Calculated properties

With DFT (r2SCAN), we obtain for Ti6VZn5 (Cmmm) a bare plasma frequency ω_pl of 1.54 eV, an rms electron group velocity at E_F of 1.73 ×10⁵ m/s, a resistivity–mean free path product (ρλ) of 39.4 ×10⁻¹⁶ Ω m², a lowest Drude plasma frequency of 1.31 eV, a maximum Drude plasma frequency of 1.75 eV and a resistivity–mean free path product along the best axis of 30.5 ×10⁻¹⁶ Ω m².
With r²SCAN+U, we obtain for hureaulite-type Co5(HPO4)2(PO4)2·4H2O a number of electrons in occupied 3d states per Co atom of 7.2, a normalized first moment of the occupied Co 3d projected density of states about the VBM of -2.29 eV, a number of electrons in occupied 1s states per H atom of 0.4, a normalized first moment of the occupied H 1s projected density of states about the VBM of -8.09 eV, a number of electrons in occupied 3p states per P atom of 1.1 and a normalized first moment of the occupied P 3p projected density of states about the VBM of -5.70 eV.
With DFT (r2SCAN), we obtain for Sc6Ru5Zn (Immm) (remark: metallic, and in good metals electrons carry most of the heat) a bulk-to-shear modulus ratio of 2.31, a compressional wave velocity of 5.57 km/s, a transverse elastic wave velocity v_t of 2.92 km/s, a Debye velocity of 3.27 km/s, a Debye temperature θ_D of 382 K and a minimum phonon thermal conductivity of 0.98 W/mK.
Calculations on Rb2SeS2 (Cmc21) with r²SCAN+rVV10 yield an electron effective mass along the a axis of 0.32 mₑ, a m_e* along c of 0.57 mₑ and an electron mass parallel to the b-axis of 5.3 mₑ.
Calculations on Mg2CuAg (P4/mmm) with DFT (r2SCAN) yield a lightness in the CIE L*a*b* color space of 91, a redness (a*) of -3, a CIELAB b* of -2 and a CIE 1976 a,b chroma of 4.
With DFT (r2SCAN), we obtain for Ni3IrB2 (C2/m) an average Ni Bader charge of 0.12 e, an average Ir Bader charge of -0.38 e and an average B Bader charge of 0.01 e.
Calculations on Ga2SeS2 (Cc) with hybrid DFT (HSE06) yield a calculated lowest direct bandgap of 2.72 eV and a calculated energy gap including spin-orbit interaction of 2.71 eV.
With r²SCAN+rVV10, we obtain for BaAu2InSe4 (I222) a B_0 of 41 GPa.
With r²SCAN+rVV10, we obtain for LiAgUTe3 (Cmcm) an average Bader volume of Li of 4.9 Å³, an average Bader volume of Ag of 21.6 Å³, an average Bader volume of U of 22.4 Å³ and an average Bader volume of Te of 42.4 Å³.
With DFT (r2SCAN), we obtain for V4NiGaC2 (P-6m2) a net spin moment of 0.03 μ_B/atom.
Calculations on MgTi4Se8 (C2/m) with DFT (r2SCAN) yield a number of electrons in occupied 3d states per Ti atom of 2.7, an occupied Ti 3d band center relative to the Fermi level of -2.96 eV, a number of electrons in occupied 4p states per Se atom of 4.7 and an occupied Se 4p band center relative to the Fermi level of -3.40 eV.
Calculations on Y5O4F7 (C2) with DFT (r2SCAN) yield a ΔH_f of -4.27 eV/atom.